Simulation summary

SrPd3O4 (Pm-3n), (110) surface, ending in half a plane of SrO2 over Pd by r²SCAN -> WF 3.73 eV
GaSi64 (P-43m), (111)-oriented surface, terminated by Ga over 16 Si by r²SCAN -> WF 4.73 eV
LaPt4Ge12 (Im-3), (211) surface, ending in Ge over Ge and Ge by r²SCAN -> WF 4.68 eV
CrV3Se6 (P-1), (2-11)-oriented surface, terminated by 3 Se over CrV3 by r²SCAN -> WF 5.21 eV
Y3Zn3Al2 (Cmcm), (100) surface, ending in Y3Zn3Al2 over Y3Zn3Al2 by r²SCAN -> WF 3.71 eV
Zr2Ta3Ir (P63/mmc), (0001)-oriented surface, terminated by a half-occupied layer of Ir over Zr by r²SCAN -> WF 3.38 eV
Ba6Ge5N2 (Pmmn), (010)-oriented surface, terminated by Ge over Ba by r²SCAN -> WF 2.70 eV
BiInTe2 (R3m), (01-12)-oriented surface, terminated by a half-occupied layer of In over Te by r²SCAN+rVV10 -> WF 4.15 eV